Computed values

Ca1 Si1 Sr1 (P4/nmm) was studied in r2SCAN+rVV10, where its formation energy per atom equals -0.51 eV atom⁻¹.
Within r2SCAN+rVV10, Ca1 H1 In8 Sc7 Te16 (P1) (spin polarisation off) is found to have a formation energy per atom of -0.94 eV atom⁻¹.
In3 O7 Ta1 (P-1) was studied in r²SCAN, where its formation energy per atom equals -2.18 eV atom⁻¹.
Ca15PdO16 (P42/mmc) was studied in r2SCAN0, where its formation energy per atom equals -2.56 eV atom⁻¹.
Ga16 Sb1 Y7 (Cm) was studied in r²SCAN, where its formation energy per atom equals -0.64 eV atom⁻¹.
Within r²SCAN, NiFeHfTi2Mo17S39 (P1) is found to have a formation energy per atom of -0.95 eV atom⁻¹.
P1 Se2 Si1 Zr2 (P-4m2) was studied in r²SCAN, where its formation energy per atom equals -1.28 eV atom⁻¹.
Within r²SCAN, Ga1 Hf3 In1 N2 (P2/m) is found to have a formation energy per atom of -1.14 eV atom⁻¹.
Within r²SCAN, Al2 Be1 N4 Sn1 (Pmc21) is found to have a formation energy per atom of -1.02 eV atom⁻¹.
O5 Sr1 Ti2 (Cmcm) was studied in HSE06, where its formation energy per atom equals -3.15 eV atom⁻¹.
Within r2SCAN+U+rVV10, Ba16 I48 Sr1 V7 (P-1) is found to have a formation energy per atom of -1.69 eV atom⁻¹.
Within r2SCAN+rVV10, Cd2 Cl1 P1 (Pna21) is found to have a formation energy per atom of -0.57 eV atom⁻¹.